Relaxed structures from a DFT study of these cases:
- the reaction Sn(CH3COO)2* + F* + CH3COOH(g) → Sn(CH3COO)3* + HF(g) at a top Sn atom (originally bonded to 6 F) on SnF4(001)
- the reaction Sn(CH3COO)3* + F* → Sn vacancy + SnF(CH3COO)3(g) at a top Sn atom (originally bonded to 6 F) on SnF4(001)
- the reaction Sn* + 4 F* → Sn vacancy + SnF4(g) at a top Sn atom (originally bonded to 6 F) on SnF4(001)
- the reaction Sn* + 4 F* + 3 CH3COOH(g) → Sn vacancy + SnF(CH3COO)3(g) + 3 HF(g) at a top Sn atom (originally bonded to 6 F) on SnF4(001)
- the etch reaction SnF4(s) + 3 CH3COOH(g) → SnF(CH3COO)3(g) + 3 HF(g) of bulk SnF4 (I4/mmm)
- a top Sn atom (originally bonded to 6 F) carrying 2 CH3COO (the surface has 2 F fewer) on SnF4(001)
- a top Sn atom (originally bonded to 6 F) carrying 3 CH3COO (the surface has 3 F fewer) on SnF4(001)

They can include metastable forms and reference structures, such as a clean host or a free molecule. Learned potentials proposed many of the starting structures, and made any amorphous part.

A slab (6 C, 117 F, 9 H, 6 O and 30 Sn atoms), relaxed in r2SCAN+rVV10 with the first 40 atoms held:
168
Lattice="12.8433 0 0 0.0001 12.8432 0 0 0 30" pbc="T T F"
F 6.421 -0.001 6
F 2.568 1.284 6
F 11.558 2.568 6
F 7.705 3.852 6
F 3.853 5.136 6
F 0 6.421 6
F 8.99 7.705 6
F 5.137 8.99 6
F 1.284 10.274 6
F 10.274 11.558 6
Sn 6.421 -0.001 7.871
F 4.495 0.642 7.851
F 10.916 0.641 7.852
Sn 2.568 1.284 7.872
F 0.641 1.926 7.852
F 7.064 1.926 7.851
Sn 11.558 2.568 7.872
F 3.21 3.21 7.852
F 9.632 3.211 7.852
Sn 7.705 3.852 7.872
F 5.779 4.495 7.852
F 12.201 4.494 7.852
Sn 3.852 5.137 7.872
F 1.926 5.779 7.852
F 8.348 5.779 7.852
Sn -0.001 6.421 7.871
F 4.495 7.063 7.851
F 10.916 7.063 7.852
Sn 8.99 7.705 7.872
F 0.642 8.347 7.852
F 7.063 8.348 7.852
Sn 5.137 8.989 7.872
F 3.21 9.632 7.852
F 9.633 9.632 7.852
Sn 1.284 10.274 7.872
F 5.779 10.916 7.852
F 12.201 10.916 7.852
Sn 10.274 11.558 7.872
F 1.927 12.2 7.852
F 8.348 12.2 7.852
F 0.006 0.003 9.807
F 6.42 0.001 9.759
F 2.578 1.281 9.761
F 8.984 1.282 9.833
F 11.56 2.57 9.762
F 1.301 3.841 9.806
F 7.702 3.85 9.762
F 3.857 5.132 9.762
F 10.262 5.141 9.791
F 0 6.417 9.761
F 6.426 6.409 9.803
F 2.562 7.7 9.794
F 8.983 7.704 9.762
F 5.134 8.99 9.762
F 11.559 8.994 9.799
F 1.285 10.277 9.761
F 7.698 10.288 9.828
F 3.858 11.562 9.822
F 10.271 11.564 9.762
F 5.143 2.565 9.864
F 10.924 0.641 11.687
Sn 9.002 1.288 11.723
F 0.676 1.916 11.713
F 3.212 3.186 11.737
F 9.609 3.228 11.695
Sn 1.289 3.848 11.696
F 5.793 4.489 11.737
F 12.206 4.492 11.669
Sn 10.279 5.14 11.679
F 1.939 5.769 11.69
F 8.34 5.768 11.731
Sn 6.417 6.423 11.691
F 4.483 7.048 11.685
F 10.908 7.069 11.673
Sn 2.561 7.702 11.684
F 0.637 8.347 11.69
F 7.037 8.358 11.688
Sn 11.554 8.996 11.689
F 3.194 9.628 11.684
F 9.635 9.656 11.677
Sn 7.707 10.277 11.718
F 12.211 10.914 11.692
F 5.788 10.957 11.737
Sn 3.846 11.552 11.712
F 1.935 12.225 11.704
F 8.295 12.224 11.749
Sn 0.001 12.84 11.697
F 4.545 0.617 11.755
F 7.058 1.881 11.757
Sn 5.144 2.564 11.755
F 0.02 0.015 13.584
F 9.032 1.302 13.607
F 5.168 2.525 13.643
F 11.562 2.588 13.58
F 1.295 3.855 13.585
F 10.303 5.149 13.566
F -0.001 6.405 13.602
F 6.378 6.45 13.579
F 2.564 7.687 13.574
F 8.97 7.821 13.556
F 5.073 9.026 13.605
F 11.555 8.969 13.577
F 1.266 10.302 13.638
F 7.665 10.294 13.607
F 3.839 11.529 13.599
F 10.255 11.54 13.615
F 3.852 5.074 13.688
F 2.77 1.21 13.789
F 7.664 3.713 13.768
F 8.333 5.838 15.282
F 0.717 1.936 15.426
Sn 8.932 7.752 15.445
Sn 11.631 2.553 15.467
F 12.238 4.488 15.527
Sn 12.806 6.424 15.49
F 4.467 7.067 15.548
F 10.865 7.065 15.51
F 0.577 8.343 15.496
F 6.984 8.389 15.512
Sn 5.036 9.013 15.49
Sn 1.151 10.29 15.525
F 12.09 10.952 15.483
Sn 10.107 11.628 15.512
F 10.963 0.663 15.551
F 9.731 3.317 15.6
Sn 7.755 3.912 15.646
F 5.79 4.521 15.647
Sn 3.847 5.123 15.573
F 1.909 5.773 15.57
F 3.061 9.534 15.597
F 9.619 9.634 15.605
F 1.867 12.183 15.649
F 8.345 12.365 15.594
Sn 2.641 1.23 15.671
F 3.279 3.167 15.701
F 5.411 10.995 15.683
F 4.456 0.5 16.165
O 7.165 2.058 16.27
C 7.539 1.483 17.342
F 8.883 7.617 17.322
F 11.701 2.557 17.352
F 3.826 5.195 17.449
F 12.782 6.442 17.367
F 5.075 8.981 17.388
F 0.99 10.205 17.399
F 10.331 11.597 17.406
F 2.223 1.34 17.51
F 7.884 4.478 17.454
O 7.267 10.712 17.505
Sn 5.496 11.934 17.559
H 9.315 2.66 17.784
O 6.837 0.564 17.854
O 3.538 11.291 17.886
H 9.418 0.896 18.027
C 8.779 1.781 18.108
C 7.185 10.478 18.758
C 3.352 12.169 18.819
O 4.296 0.137 19.025
H 9.193 9.893 19.045
H 1.259 11.938 18.981
H 8.51 1.883 19.159
H 8.003 8.619 19.252
O 6.186 10.976 19.364
C 8.21 9.671 19.456
C 2.11 12.153 19.621
H 1.994 0.251 20.147
H 2.196 11.332 20.339
H 8.166 9.851 20.526

A slab (6 C, 117 F, 9 H, 6 O and 30 Sn atoms), relaxed in r2SCAN+rVV10 with the first 40 atoms held:
168
Lattice="12.8433 0 0 0.0001 12.8432 0 0 0 30" pbc="T T F"
F 6.421 -0.001 6
F 2.568 1.284 6
F 11.558 2.568 6
F 7.705 3.852 6
F 3.853 5.136 6
F 0 6.421 6
F 8.99 7.705 6
F 5.137 8.99 6
F 1.284 10.274 6
F 10.274 11.558 6
Sn 6.421 -0.001 7.871
F 4.495 0.642 7.851
F 10.916 0.641 7.852
Sn 2.568 1.284 7.872
F 0.641 1.926 7.852
F 7.064 1.926 7.851
Sn 11.558 2.568 7.872
F 3.21 3.21 7.852
F 9.632 3.211 7.852
Sn 7.705 3.852 7.872
F 5.779 4.495 7.852
F 12.201 4.494 7.852
Sn 3.852 5.137 7.872
F 1.926 5.779 7.852
F 8.348 5.779 7.852
Sn -0.001 6.421 7.871
F 4.495 7.063 7.851
F 10.916 7.063 7.852
Sn 8.99 7.705 7.872
F 0.642 8.347 7.852
F 7.063 8.348 7.852
Sn 5.137 8.989 7.872
F 3.21 9.632 7.852
F 9.633 9.632 7.852
Sn 1.284 10.274 7.872
F 5.779 10.916 7.852
F 12.201 10.916 7.852
Sn 10.274 11.558 7.872
F 1.927 12.2 7.852
F 8.348 12.2 7.852
F 0.006 0.006 9.807
F 6.42 0 9.76
F 2.58 1.285 9.762
F 8.978 1.283 9.818
F 5.145 2.562 9.827
F 11.555 2.568 9.761
F 7.702 3.842 9.762
F 1.282 3.85 9.822
F 3.855 5.136 9.761
F 10.268 5.136 9.832
F 6.423 6.411 9.832
F 12.841 6.418 9.761
F 2.569 7.701 9.803
F 8.987 7.703 9.761
F 5.139 9.001 9.762
F 11.562 8.981 9.808
F 1.289 10.278 9.762
F 7.704 10.282 9.796
F 3.863 11.57 9.789
F 10.265 11.56 9.762
F 4.542 0.627 11.744
F 10.921 0.641 11.688
Sn 8.996 1.283 11.707
F 0.647 1.927 11.711
Sn 5.136 2.574 11.716
F 3.218 3.234 11.704
F 9.624 3.211 11.711
Sn 1.283 3.854 11.713
F 5.789 4.495 11.721
F 12.2 4.495 11.712
Sn 10.272 5.136 11.723
F 1.93 5.781 11.704
F 8.339 5.758 11.73
Sn 6.422 6.422 11.723
F 4.497 7.073 11.699
F 10.903 7.064 11.716
Sn 2.569 7.704 11.694
F 0.64 8.336 11.692
F 7.063 8.345 11.683
Sn 11.562 8.989 11.698
F 3.211 9.632 11.675
F 9.631 9.609 11.681
Sn 7.714 10.266 11.685
F 12.193 10.918 11.676
F 5.801 10.967 11.72
Sn 3.852 11.556 11.677
F 1.937 12.222 11.689
F 8.303 12.211 11.729
Sn 0.001 12.842 11.697
F 7.048 1.877 11.754
F 0 -0.001 13.584
F 9.009 1.261 13.592
F 2.624 1.352 13.637
F 5.134 2.59 13.603
F 1.301 3.884 13.6
F 10.279 5.124 13.611
F 6.402 6.438 13.613
F 2.566 7.729 13.582
F 5.179 9.043 13.604
F 11.545 8.972 13.586
F 7.724 10.244 13.569
F 1.214 10.298 13.583
F 3.85 11.533 13.563
F 10.263 11.517 13.6
F 11.574 2.566 13.666
F 7.698 3.769 13.71
F 3.887 5.238 13.692
F 12.836 6.422 13.665
F 8.9 7.635 13.685
F 4.591 0.535 15.406
F 3.159 9.699 15.432
F 5.967 11.131 15.393
Sn 2.722 1.316 15.525
F 7.009 1.708 15.545
F 0.73 1.943 15.541
Sn 5.156 9.265 15.478
Sn 1.207 10.349 15.472
Sn 10.103 11.547 15.487
F 8.254 12.215 15.523
F 1.916 12.254 15.502
F 10.929 0.593 15.566
Sn 11.613 2.513 15.554
F 9.651 3.135 15.63
F 3.266 3.299 15.628
Sn 7.661 3.628 15.595
F 5.794 4.506 15.618
F 12.214 4.484 15.606
Sn 3.913 5.273 15.577
F 8.301 5.657 15.633
F 1.948 5.844 15.601
Sn 12.827 6.434 15.551
F 10.872 7.032 15.593
Sn 8.904 7.61 15.571
F 0.608 8.388 15.564
F 9.573 9.555 15.559
F 12.116 10.92 15.556
F 4.527 7.263 15.656
F 6.993 8.404 15.69
Sn 6.219 0.005 16.731
F 2.575 1.267 17.4
F 11.643 2.499 17.43
F 0 6.461 17.427
F 8.917 7.64 17.448
F 1.348 10.327 17.354
F 10.237 11.474 17.372
O 4.497 11.632 17.442
F 7.651 3.689 17.471
F 3.904 5.297 17.456
O 4.928 9.421 17.461
O 5.343 1.608 17.594
O 7.965 0.571 17.922
C 4.536 10.531 18.028
O 7.16 11.398 17.966
C 7.958 12.275 18.466
C 5.231 1.528 18.913
H 3.722 3.018 19.058
H 5.355 3.603 19.311
C 4.083 10.407 19.434
H 3 10.553 19.43
O 5.568 0.534 19.533
C 4.677 2.776 19.524
H 8.989 10.914 19.723
C 8.74 11.97 19.685
H 9.631 12.589 19.724
H 4.322 9.434 19.851
H 4.524 11.227 20.003
H 8.092 12.22 20.53
H 4.561 2.645 20.595

A slab (6 C, 117 F, 9 H, 6 O and 30 Sn atoms), relaxed in r2SCAN+rVV10 with the first 40 atoms held:
168
Lattice="12.8433 0 0 0.0001 12.8432 0 0 0 30" pbc="T T F"
F 6.421 -0.001 6
F 2.568 1.284 6
F 11.558 2.568 6
F 7.705 3.852 6
F 3.853 5.136 6
F 0 6.421 6
F 8.99 7.705 6
F 5.137 8.99 6
F 1.284 10.274 6
F 10.274 11.558 6
Sn 6.421 -0.001 7.871
F 4.495 0.642 7.851
F 10.916 0.641 7.852
Sn 2.568 1.284 7.872
F 0.641 1.926 7.852
F 7.064 1.926 7.851
Sn 11.558 2.568 7.872
F 3.21 3.21 7.852
F 9.632 3.211 7.852
Sn 7.705 3.852 7.872
F 5.779 4.495 7.852
F 12.201 4.494 7.852
Sn 3.852 5.137 7.872
F 1.926 5.779 7.852
F 8.348 5.779 7.852
Sn -0.001 6.421 7.871
F 4.495 7.063 7.851
F 10.916 7.063 7.852
Sn 8.99 7.705 7.872
F 0.642 8.347 7.852
F 7.063 8.348 7.852
Sn 5.137 8.989 7.872
F 3.21 9.632 7.852
F 9.633 9.632 7.852
Sn 1.284 10.274 7.872
F 5.779 10.916 7.852
F 12.201 10.916 7.852
Sn 10.274 11.558 7.872
F 1.927 12.2 7.852
F 8.348 12.2 7.852
F 0.006 0.005 9.81
F 6.419 0.001 9.76
F 2.58 1.285 9.762
F 8.978 1.282 9.82
F 5.144 2.562 9.828
F 11.555 2.567 9.761
F 7.702 3.841 9.762
F 1.281 3.85 9.824
F 3.855 5.136 9.761
F 10.268 5.135 9.832
F 6.422 6.411 9.831
F 12.842 6.418 9.761
F 2.569 7.701 9.806
F 8.987 7.703 9.761
F 5.139 9.001 9.762
F 11.563 8.982 9.81
F 1.289 10.278 9.761
F 7.703 10.283 9.798
F 3.863 11.569 9.792
F 10.265 11.56 9.762
F 4.541 0.627 11.744
F 10.92 0.641 11.69
Sn 8.995 1.283 11.709
F 0.646 1.927 11.712
Sn 5.135 2.574 11.717
F 3.217 3.234 11.704
F 9.624 3.21 11.712
Sn 1.282 3.853 11.714
F 5.789 4.494 11.722
F 12.199 4.494 11.714
Sn 10.272 5.135 11.722
F 1.93 5.78 11.706
F 8.338 5.758 11.727
Sn 6.421 6.422 11.722
F 4.497 7.073 11.701
F 10.903 7.063 11.714
Sn 2.568 7.704 11.697
F 0.639 8.336 11.695
F 7.061 8.345 11.682
Sn 11.561 8.988 11.701
F 3.211 9.632 11.678
F 9.63 9.61 11.68
Sn 7.713 10.266 11.687
F 12.192 10.917 11.68
F 5.8 10.967 11.723
Sn 3.852 11.556 11.679
F 1.936 12.221 11.691
F 8.303 12.21 11.732
Sn 0.001 12.841 11.7
F 7.047 1.876 11.754
F 0 -0.001 13.587
F 9.008 1.261 13.594
F 2.624 1.351 13.639
F 5.133 2.589 13.604
F 1.301 3.884 13.602
F 10.276 5.127 13.61
F 6.405 6.439 13.612
F 2.565 7.729 13.585
F 5.18 9.043 13.609
F 11.54 8.969 13.588
F 7.725 10.241 13.572
F 1.211 10.296 13.588
F 3.849 11.534 13.565
F 10.262 11.517 13.607
F 11.573 2.566 13.668
F 7.697 3.767 13.711
F 3.886 5.237 13.694
F 12.838 6.422 13.667
F 8.9 7.638 13.692
F 4.59 0.534 15.409
F 3.16 9.699 15.436
F 5.968 11.131 15.398
Sn 2.72 1.316 15.528
F 7.005 1.71 15.548
F 0.728 1.943 15.542
Sn 5.157 9.264 15.483
Sn 1.207 10.348 15.477
Sn 10.102 11.546 15.493
F 8.253 12.216 15.528
F 1.915 12.253 15.504
F 10.928 0.592 15.57
Sn 11.611 2.512 15.556
F 9.65 3.134 15.632
F 3.266 3.298 15.631
Sn 7.661 3.629 15.595
F 5.794 4.505 15.616
F 12.214 4.483 15.607
Sn 3.913 5.272 15.579
F 8.301 5.657 15.632
F 1.948 5.843 15.604
Sn 12.827 6.432 15.554
F 10.873 7.03 15.596
Sn 8.906 7.608 15.579
F 0.607 8.386 15.568
F 9.572 9.555 15.567
F 12.115 10.919 15.562
F 4.527 7.262 15.658
F 6.994 8.403 15.697
Sn 6.217 0.008 16.735
F 2.569 1.265 17.402
F 11.644 2.499 17.433
F 0 6.458 17.43
F 1.349 10.325 17.358
F 10.234 11.475 17.379
O 4.497 11.632 17.446
F 7.65 3.697 17.472
F 3.906 5.295 17.458
F 8.919 7.634 17.456
O 4.929 9.421 17.466
O 5.334 1.608 17.599
O 7.963 0.584 17.922
C 4.535 10.531 18.031
O 7.16 11.41 17.976
C 7.957 12.291 18.473
C 5.221 1.527 18.918
H 3.674 2.969 19.095
H 5.295 3.614 19.28
C 4.079 10.408 19.437
H 2.996 10.561 19.43
O 5.563 0.534 19.538
C 4.653 2.768 19.529
H 8.976 10.936 19.746
C 8.737 11.994 19.695
H 9.634 12.605 19.727
H 4.31 9.434 19.854
H 4.522 11.225 20.007
H 8.09 12.26 20.536
H 4.577 2.65 20.606

A slab (6 C, 117 F, 9 H, 6 O and 30 Sn atoms), relaxed in r2SCAN+rVV10 with the first 40 atoms held:
168
Lattice="12.8433 0 0 0.0001 12.8432 0 0 0 30" pbc="T T F"
F 6.421 -0.001 6
F 2.568 1.284 6
F 11.558 2.568 6
F 7.705 3.852 6
F 3.853 5.136 6
F 0 6.421 6
F 8.99 7.705 6
F 5.137 8.99 6
F 1.284 10.274 6
F 10.274 11.558 6
Sn 6.421 -0.001 7.871
F 4.495 0.642 7.851
F 10.916 0.641 7.852
Sn 2.568 1.284 7.872
F 0.641 1.926 7.852
F 7.064 1.926 7.851
Sn 11.558 2.568 7.872
F 3.21 3.21 7.852
F 9.632 3.211 7.852
Sn 7.705 3.852 7.872
F 5.779 4.495 7.852
F 12.201 4.494 7.852
Sn 3.852 5.137 7.872
F 1.926 5.779 7.852
F 8.348 5.779 7.852
Sn -0.001 6.421 7.871
F 4.495 7.063 7.851
F 10.916 7.063 7.852
Sn 8.99 7.705 7.872
F 0.642 8.347 7.852
F 7.063 8.348 7.852
Sn 5.137 8.989 7.872
F 3.21 9.632 7.852
F 9.633 9.632 7.852
Sn 1.284 10.274 7.872
F 5.779 10.916 7.852
F 12.201 10.916 7.852
Sn 10.274 11.558 7.872
F 1.927 12.2 7.852
F 8.348 12.2 7.852
F 0.01 0.012 9.815
F 2.572 1.285 9.761
F 8.956 1.28 9.844
F 11.559 2.566 9.762
F 1.295 3.841 9.811
F 7.702 3.838 9.761
F 3.848 5.12 9.76
F 10.259 5.131 9.815
F 0.001 6.415 9.76
F 6.424 6.402 9.783
F 2.555 7.7 9.796
F 8.991 7.71 9.76
F 5.136 9.002 9.762
F 11.582 8.985 9.791
F 1.291 10.289 9.76
F 7.689 10.304 9.758
F 3.88 11.603 9.849
F 10.267 11.566 9.762
F 6.424 12.84 9.761
F 5.131 2.53 9.919
F 4.478 7.016 11.646
F 7.06 8.336 11.617
F 3.178 9.643 11.64
F 9.644 9.633 11.62
Sn 7.711 10.26 11.644
Sn 12.841 0.004 11.705
F 10.917 0.656 11.684
Sn 8.983 1.283 11.732
F 0.674 1.921 11.743
F 9.625 3.21 11.721
Sn 1.276 3.862 11.699
F 5.796 4.494 11.7
F 12.192 4.499 11.674
Sn 10.27 5.138 11.706
F 1.923 5.789 11.702
F 8.345 5.771 11.699
Sn 6.417 6.415 11.675
F 10.93 7.061 11.686
Sn 2.573 7.71 11.687
F 0.642 8.346 11.707
Sn 11.565 8.99 11.682
F 12.228 10.911 11.674
Sn 3.853 11.561 11.737
F 1.942 12.256 11.741
F 4.527 0.633 11.846
F 7.047 1.889 11.817
Sn 5.13 2.573 11.81
F 3.194 3.196 11.773
F 5.801 10.953 11.766
F 8.301 12.202 11.757
F 5.054 8.855 13.457
F 7.777 10.116 13.519
F 10.324 11.53 13.537
F 12.812 0.004 13.592
F 9.041 1.253 13.619
F 1.227 3.918 13.581
F 10.304 5.155 13.596
F 6.442 6.446 13.565
F 9.037 7.668 13.609
F 2.558 7.751 13.578
F 11.529 8.998 13.574
F 3.775 11.418 13.613
F 11.592 2.612 13.666
F 5.142 2.777 13.687
F 7.771 3.84 13.701
F 3.869 5.246 13.699
F 12.836 6.455 13.706
F 1.214 10.321 13.69
F 2.925 1.274 13.969
F 6.095 0.323 14.273
F 5.873 10.848 15.162
Sn 5.107 9.05 15.335
F 8.205 11.977 15.269
Sn 10.177 11.599 15.414
F 10.888 0.662 15.518
Sn 11.705 2.559 15.55
Sn 8.976 7.703 15.492
F 7.026 8.319 15.473
F 0.74 1.878 15.585
F 2.768 3.449 15.592
Sn 7.774 3.807 15.59
F 5.848 4.597 15.592
Sn 3.873 5.129 15.582
F 8.391 5.773 15.601
Sn 0.033 6.481 15.59
F 0.571 8.449 15.607
F 3.18 9.627 15.6
F 9.666 9.626 15.569
Sn 1.246 10.393 15.574
F 9.76 3.289 15.657
F 12.312 4.511 15.675
F 2.007 6.011 15.654
F 4.526 7.147 15.685
F 10.902 7.066 15.654
F 12.097 10.954 15.674
F 1.769 12.315 15.657
F 7.309 1.894 15.756
Sn 2.857 1.316 15.856
F 4.264 12.636 16.111
Sn 6.437 12.734 16.104
O 4.644 2.277 16.62
O 5.317 9.298 17.332
F 11.611 2.443 17.434
F 8.841 7.824 17.375
O 10.069 11.723 17.399
O 8.337 0.326 17.523
F 7.694 3.95 17.476
F 3.937 5.194 17.465
F 0.007 6.495 17.469
F 1.292 10.303 17.455
O 6.544 11.198 17.602
F 2.342 1.28 17.678
C 5.152 1.928 17.731
O 5.889 0.9 17.835
C 6.084 10.096 17.985
C 9.334 12.635 18.001
H 5.525 3.666 18.82
C 4.944 2.75 18.949
H 3.896 3.033 19.02
H 10.64 0.909 19.189
H 7.305 8.91 19.193
C 6.478 9.613 19.341
C 9.848 0.172 19.35
H 5.285 2.221 19.834
H 5.657 9.067 19.8
H 9.055 0.626 19.938
H 10.289 12.156 19.851
H 6.812 10.438 19.962

A slab (6 C, 117 F, 9 H, 6 O and 30 Sn atoms), relaxed in r2SCAN+rVV10 with the first 40 atoms held:
168
Lattice="12.8433 0 0 0.0001 12.8432 0 0 0 30" pbc="T T F"
F 6.421 -0.001 6
F 2.568 1.284 6
F 11.558 2.568 6
F 7.705 3.852 6
F 3.853 5.136 6
F 0 6.421 6
F 8.99 7.705 6
F 5.137 8.99 6
F 1.284 10.274 6
F 10.274 11.558 6
Sn 6.421 -0.001 7.871
F 4.495 0.642 7.851
F 10.916 0.641 7.852
Sn 2.568 1.284 7.872
F 0.641 1.926 7.852
F 7.064 1.926 7.851
Sn 11.558 2.568 7.872
F 3.21 3.21 7.852
F 9.632 3.211 7.852
Sn 7.705 3.852 7.872
F 5.779 4.495 7.852
F 12.201 4.494 7.852
Sn 3.852 5.137 7.872
F 1.926 5.779 7.852
F 8.348 5.779 7.852
Sn -0.001 6.421 7.871
F 4.495 7.063 7.851
F 10.916 7.063 7.852
Sn 8.99 7.705 7.872
F 0.642 8.347 7.852
F 7.063 8.348 7.852
Sn 5.137 8.989 7.872
F 3.21 9.632 7.852
F 9.633 9.632 7.852
Sn 1.284 10.274 7.872
F 5.779 10.916 7.852
F 12.201 10.916 7.852
Sn 10.274 11.558 7.872
F 1.927 12.2 7.852
F 8.348 12.2 7.852
F 6.419 -0.001 9.759
F 2.572 1.28 9.762
F 8.97 1.281 9.84
F 5.148 2.555 9.841
F 11.558 2.559 9.762
F 7.701 3.848 9.762
F 1.286 3.853 9.785
F 3.857 5.136 9.761
F 10.267 5.131 9.811
F 6.427 6.422 9.825
F 12.841 6.424 9.761
F 2.569 7.704 9.799
F 8.99 7.712 9.761
F 5.142 8.996 9.761
F 11.554 9.005 9.804
F 1.282 10.275 9.762
F 7.709 10.284 9.848
F 3.855 11.567 9.82
F 10.271 11.558 9.762
F 12.841 12.826 9.777
Sn 12.838 0 11.664
F 10.905 0.612 11.681
Sn 8.992 1.288 11.73
F 0.646 1.926 11.665
Sn 5.136 2.57 11.731
F 3.213 3.219 11.686
F 9.624 3.216 11.699
Sn 1.284 3.852 11.675
F 5.789 4.494 11.715
F 12.203 4.496 11.681
Sn 10.273 5.135 11.702
F 1.93 5.775 11.68
F 8.352 5.789 11.709
Sn 6.424 6.42 11.716
F 4.499 7.068 11.7
F 10.907 7.063 11.677
Sn 2.569 7.701 11.689
F 0.642 8.345 11.689
F 7.055 8.354 11.718
Sn 11.556 8.984 11.693
F 3.235 9.617 11.68
F 9.632 9.643 11.728
Sn 7.704 10.276 11.739
F 12.194 10.913 11.731
F 5.786 10.959 11.738
Sn 3.844 11.552 11.709
F 1.922 12.199 11.693
F 4.548 0.618 11.751
F 7.05 1.887 11.772
F 8.291 12.222 11.759
F 12.831 0.034 13.547
F 2.637 1.305 13.579
F 9.019 1.294 13.616
F 5.134 2.569 13.618
F 11.551 2.568 13.579
F 1.295 3.864 13.564
F 10.304 5.151 13.591
F 12.835 6.417 13.63
F 6.407 6.455 13.605
F 2.581 7.667 13.577
F 11.542 8.937 13.579
F 1.399 10.207 13.615
F 7.648 10.293 13.627
F 3.847 11.532 13.599
F 7.729 3.898 13.665
F 3.886 5.132 13.655
F 8.968 7.696 13.662
F 5.132 9.066 13.679
F 10.107 11.565 13.729
F 12.214 10.857 15.261
F 0.708 1.987 15.426
F 1.762 12.245 15.424
Sn 2.614 1.258 15.469
Sn 11.607 2.546 15.467
F 12.223 4.487 15.532
Sn 3.889 5.143 15.542
F 1.952 5.774 15.545
Sn 0.011 6.415 15.517
Sn 8.962 7.637 15.55
F 0.629 8.337 15.535
Sn 1.29 10.281 15.503
F 4.43 0.4 15.582
F 11.063 0.585 15.568
F 7.14 1.89 15.641
F 3.249 3.198 15.594
F 9.701 3.195 15.597
Sn 7.695 3.716 15.559
F 5.805 4.537 15.635
F 8.342 5.724 15.573
F 10.905 7.035 15.627
F 4.533 7.096 15.581
F 7.043 8.382 15.601
Sn 5.132 9.059 15.564
F 3.154 9.45 15.615
F 9.614 9.57 15.611
Sn 10.322 11.498 15.609
F 5.724 10.962 15.848
O 8.493 12.189 16.199
F 2.402 1.237 17.35
F 3.499 11.433 17.279
C 8.258 12.835 17.271
F 11.698 2.538 17.351
F 7.81 3.902 17.449
F 3.835 5.171 17.427
F 0.051 6.384 17.395
F 8.872 7.681 17.435
F 1.07 10.267 17.363
F 10.802 11.249 17.429
Sn 5.159 12.384 17.405
O 5.155 8.76 17.546
O 5.038 1.69 17.696
O 7.095 0.011 17.762
H 10.272 0.654 17.753
H 8.95 1.832 17.973
C 9.244 0.782 18.056
C 5.616 9.447 18.538
O 5.797 10.679 18.557
C 4.716 1.517 18.912
H 9.136 0.505 19.105
O 4.666 0.311 19.331
H 3.432 3.071 19.451
H 6.92 8.132 19.513
H 5.135 3.455 19.627
C 5.975 8.635 19.735
C 4.395 2.672 19.781
H 5.224 7.864 19.897
H 6.094 9.271 20.605
H 4.333 2.373 20.822

A molecule (6 C, 1 F, 9 H, 6 O and 1 Sn atoms), relaxed in r2SCAN+rVV10:
23
pbc="F F F"
Sn 0.303 -0.44 0.549
F 1.025 -1.445 2.005
O -1.597 -1.581 0.711
C -1.226 -2.317 -0.245
C -2.057 -3.451 -0.736
O -0.095 -2.074 -0.786
H -2.101 -3.43 -1.823
H -3.052 -3.416 -0.304
H -1.567 -4.383 -0.448
O -0.775 0.992 -0.627
C -1.272 1.525 0.427
C -2.169 2.708 0.317
O -0.96 1.039 1.549
H -2.665 2.725 -0.65
H -1.552 3.605 0.405
H -2.887 2.711 1.132
O 2.084 -0.31 -0.642
C 2.509 0.711 -0.004
C 3.819 1.319 -0.365
O 1.792 1.168 0.929
H 4.606 0.589 -0.173
H 3.835 1.535 -1.433
H 4.001 2.22 0.212
